First-principles data

When a surface W atom (bonded to 10 W, and to O and Cl of the adsorbate; 0.1 Å above the adsorbate-free surface's top heavy atom) beside the adsorbed product of the step MoO2Cl* → MoO2* + Cl* (earlier: MoO2Cl2 dissociates at its bond to Cl) on pristine W(110) (coverage 0.88 per nm²) is calculated with RPBE ΔSCF on r²SCAN+rVV10 geometries (remark: its lab check passed, but had no case like this; the product may have lower forms), the W 4f7/2 binding energy (referenced to the Fermi level, calibrated to one measured line) is 31.64 eV and the W 4f7/2 relative binding energy (substrate line set to zero) is 0.25 eV.